DFT results

PBE run on LiMgAuSn (F-43m, no. 216), constrained to the LiMgPdSn lattice finished: elastic constant C44 = 59.29 GPa, ν_VRH = 0.371
HSE06@PBE run on Zn6S3SeTe2 (Pmm2) finished: calculated minimum direct band gap = 2.089 eV